Simulation summary

* Li (space group Im-3m), (110) surface, 12.1 Å film: MEAM (force field) surface energy 0.38 J/m^2
* Al3P2As (space group Imm2), (010) surface, 17.6 Å film: PBE+D3 (remark: doubtful: it includes the strain energy of another functional's geometry) surface energy 1.13 J/m^2
* orthorhombic MnLaSi₂ (space group Cmcm), (001) slab, thickness t = 6.0 Å: PET-OMat-S (machine-learned potential) surface energy 1.28 J/m^2
* InGa3AlP5 (space group R3m), (11-20) surface, 5.9 Å film: PBEsol surface energy 0.87 J/m^2
* GaAlO3 (space group R3c), (11-20) surface, 7.3 Å film: PBE (remark: doubtful: it includes the strain energy of another functional's geometry) surface energy 1.54 J/m^2
* orthorhombic Al₄TaTi (space group Amm2), (010) slab, thickness t = 5.9 Å: PBE surface energy 1.94 J/m^2
* tetragonal Sc₂Se₂Te (space group I4̄m2), (100) slab, thickness t = 8.2 Å: PBE (remark: doubtful: it includes the strain energy of another functional's geometry) surface energy 0.26 J/m^2
* eta2-CuAl, (010) slab, thickness t = 8.0 Å: LDA surface energy 1.53 J/m^2
* alpha-VSr₂O₄ (space group I4/mmm), (001) slab, thickness t = 19.2 Å: r²SCAN (remark: doubtful: it includes the strain energy of another functional's geometry) surface energy 0.73 J/m^2
* LiAuAsCl (space group Pmmn), (010) surface, 11.9 Å film: PBE (remark: doubtful: it includes the strain energy of another functional's geometry) surface energy 0.40 J/m^2
* PbFCl-type zirconium oxysulfide, (100) slab, thickness t = 3.6 Å: r²SCAN surface energy 0.43 J/m^2
* D023 titanium trialuminide, (100) slab, thickness t = 7.8 Å: PET-OMat-S (machine-learned potential) surface energy 1.62 J/m^2
* D023-Ga₃Zr, (100) slab, thickness t = 4.0 Å: PET-OMat-S (machine-learned potential) surface energy 1.23 J/m^2
* CaB6 (space group Pm-3m), (110) surface, 5.9 Å film: PET-OMat-S (machine-learned potential) surface energy 2.72 J/m^2
* B27 titanium monosilicide, (010) slab, thickness t = 7.3 Å: PBE surface energy 1.91 J/m^2
* C14 YMg₂ (space group P6₃/mmc), (101̄0) slab, thickness t = 15.6 Å: PET-OMat-S (machine-learned potential) surface energy 0.81 J/m^2
* orthorhombic VTiO₄ (space group Cmmm), (010) slab, thickness t = 13.2 Å: SevenNet-0 (machine-learned potential) surface energy 0.36 J/m^2
* Hf2ZrCN2 (space group P-3m1), (10-10) surface, 11.2 Å film: r²SCAN (remark: doubtful: it includes the strain energy of another functional's geometry) surface energy 2.92 J/m^2
* cubic SrH₂ (strontium hydride) (space group Fm3̄m), (110) slab, thickness t = 10.4 Å: PBE surface energy 0.48 J/m^2
* tetragonal lanthanum dicarbide (space group I4/mmm), (001) slab, thickness t = 13.1 Å: PBEsol surface energy 0.89 J/m^2
* trigonal Co₉NbTa₂ (space group P3̄m1), (0001) slab, thickness t = 18.9 Å: PBE surface energy 2.72 J/m^2
* tetragonal BiSc₂O₄Br (space group P4/mmm), (101) slab, thickness t = 7.2 Å: PBEsol surface energy 0.49 J/m^2
* monoclinic aluminum niobate, (100) slab, thickness t = 5.8 Å: revPBE (remark: doubtful: it includes the strain energy of another functional's geometry) surface energy 0.53 J/m^2
* rhombohedral BiSb (bismuth antimonide) (space group R3m), (112̄0) slab, thickness t = 11.2 Å: rSCAN (remark: doubtful: it includes the strain energy of another functional's geometry) surface energy 0.42 J/m^2
* zinc blende indium antimonide (space group F4̄3m), (110) slab, thickness t = 6.9 Å: revPBE (remark: doubtful: it includes the strain energy of another functional's geometry) surface energy 0.33 J/m^2
* orthorhombic AlGaInAs₃ (space group Imm2), (010) slab, thickness t = 10.3 Å: PBEsol surface energy 0.67 J/m^2
* delafossite copper gallium oxide (space group R3̄m), (112̄0) slab, thickness t = 5.9 Å: optB88-vdW (remark: doubtful: it includes the strain energy of another functional's geometry) surface energy 1.16 J/m^2
* hexagonal ZrN (zirconium nitride) (space group P6₃/mmc), (101̄0) slab, thickness t = 5.5 Å: PBEsol (remark: doubtful: it includes the strain energy of another functional's geometry) surface energy 2.39 J/m^2
* orthorhombic TiNb₃O₈ (space group Cmmm), (010) slab, thickness t = 3.5 Å: PBE surface energy 1.01 J/m^2
* monoclinic Al₃Ag (space group P2/c), (001) slab, thickness t = 12.1 Å: PET-OMAD-S (machine-learned potential) surface energy 0.83 J/m^2
* Cs2AgGaCl6 (space group P-3m1), (11-20) surface, 14.8 Å film: PBE+D3(BJ) (remark: doubtful: it includes the strain energy of another functional's geometry) surface energy 0.23 J/m^2
* Al2NP (space group P3m1), (11-20) surface, 8.7 Å film: PET-OMat-S (machine-learned potential) surface energy 0.32 J/m^2